First-principles data

tricalcium tungstate (R-3), (11-20) face by band alignment (HSE06, as a correction to r²SCAN+rVV10) (remark: from the mean of two faces 0.8 eV apart; about 0.6 eV more on a face of like energy) → electron injection barrier from CdTe at the most stable face (HSE06) 2.82 eV